Computed values

MS2 run on PbGe6Si (space group #156) finished: electronic density of states near the Fermi level (within about 0.2 eV) = 0.131 states/eV per atom
HSE12 run on NbPtSi (space group #186) finished: electronic density of states near the Fermi level (within about 0.2 eV) = 0.451 states/eV per atom
HSE06 run on SrRhFeB2 (space group I-4m2) (remark: doubtful: a missing or small moment may come from starting with too little spin, or none) finished: electronic density of states near the Fermi level (within about 0.2 eV) = 0.187 states/eV per atom
vdW-DF-C09 run on Ta2ZrTiN4 (space group Cmmm) (remark: doubtful: the k-mesh, or the interpolation on it, may be too coarse) finished: electronic density of states near the Fermi level (within about 0.2 eV) = 0.382 states/eV per atom
r²SCAN run on Ca2ZnGa (space group #225) finished: electronic density of states near the Fermi level (within about 0.2 eV) = 0.510 states/eV per atom, mean Fermi velocity ⟨vF⟩ = 7.280 10⁵ m/s, orientationally averaged unscreened plasma frequency = 5.448 eV, ρ × λ (directional average) = 13.80 10⁻¹⁶ Ω m²
HSE06 run on TaPt2 (space group #139) finished: electronic density of states near the Fermi level (within about 0.2 eV) = 0.298 states/eV per atom, mean Fermi velocity ⟨vF⟩ = 6.537 10⁵ m/s
HSE12s run on BaLaO (space group P4/nmm) finished: electronic density of states near the Fermi level (within about 0.2 eV) = 0.979 states/eV per atom, G_VRH = 10.93 GPa, E_Hill = 28.08 GPa, single-crystal elastic constant C11 = 58.22 GPa, single-crystal elastic constant C12 = 0.79 GPa, single-crystal elastic constant C13 = 11.98 GPa
PBEsol run on iron monoboride (FeB) (space group #187) finished: electronic density of states near the Fermi level (within about 0.2 eV) = 0.440 states/eV per atom, mean Fermi velocity ⟨vF⟩ = 3.624 10⁵ m/s
r²SCAN run on CrB-type vanadium monoboride, uniaxial strain ∥ [010]: -0.8% finished: electronic density of states near the Fermi level (within about 0.2 eV) = 0.285 states/eV per atom, mean Fermi velocity ⟨vF⟩ = 4.124 10⁵ m/s, energy difference ΔE with respect to the unstrained lattice = 1.191 meV/atom, uniaxial stress (tension positive) = -5.324 GPa
r²SCAN run on Zr2AgCd (space group #123), at the lattice parameters of Zr2AgZn (remark: doubtful) finished: electronic density of states near the Fermi level (within about 0.2 eV) = 1.063 states/eV per atom
r2SCAN+rVV10 run on VAl (space group #8) finished: electronic density of states near the Fermi level (within about 0.2 eV) = 0.715 states/eV per atom
LDA (VWN) run on ThCr2Si2-type BaRh2As2 (space group #139) finished: electronic density of states near the Fermi level (within about 0.2 eV) = 0.696 states/eV per atom
HSE06 run on Y3Ru2Cd (space group #123), at the lattice parameters of Y3Ru2In finished: electronic density of states near the Fermi level (within about 0.2 eV) = 0.607 states/eV per atom
HSE06 run on Ni2AuIn2 (space group P3m1) finished: electronic density of states near the Fermi level (within about 0.2 eV) = 0.367 states/eV per atom
HSE06 run on Y4Ga2Al (space group #166), at the lattice parameters of Ca4Ga2Al finished: electronic density of states near the Fermi level (within about 0.2 eV) = 0.800 states/eV per atom
LDA run on Ga2AlPSb2 (space group #156), under biaxial strain of +2% in the (10-10) plane finished: electronic density of states near the Fermi level (within about 0.2 eV) = 0.048 states/eV per atom
HSE06 run on SnGe2C2 (space group #44) finished: electronic density of states near the Fermi level (within about 0.2 eV) = 0.119 states/eV per atom
revTPSS run on A15-type V3Ge, applied [001]–[110] shear of +3.6% finished: electronic density of states near the Fermi level (within about 0.2 eV) = 1.433 states/eV per atom, energy difference ΔE with respect to the unstrained lattice = 1.935 meV/atom, tangential stress = 1.774 GPa
optB86b-vdW+SOC run on Mn2SnSe4 (space group Cmmm) finished: electronic density of states near the Fermi level (within about 0.2 eV) = 0.173 states/eV per atom, largest on-site spin moment = 4.116 μB, largest single-atom μ_orb (magnitude) = 0.020 μB
PBEsol run on NbZn2Ga (space group #123), uniaxial strain ∥ [100]: -2.25% finished: electronic density of states near the Fermi level (within about 0.2 eV) = 0.213 states/eV per atom, mean Fermi velocity ⟨vF⟩ = 7.453 10⁵ m/s, energy difference ΔE with respect to the unstrained lattice = 4.785 meV/atom, uniaxial stress (tension positive) = -4.525 GPa
optPBE-vdW run on MgZn5 (space group #155) finished: electronic density of states near the Fermi level (within about 0.2 eV) = 0.271 states/eV per atom
optB86b-vdW run on YPd2Al (space group #194), at 6 GPa finished: electronic density of states near the Fermi level (within about 0.2 eV) = 0.542 states/eV per atom
HSE06 run on Ge9C (space group #160), at the lattice parameters of Si9C finished: electronic density of states near the Fermi level (within about 0.2 eV) = 0.042 states/eV per atom
HSE06 run on YNi2Cu4 (space group #139) finished: electronic density of states near the Fermi level (within about 0.2 eV) = 0.338 states/eV per atom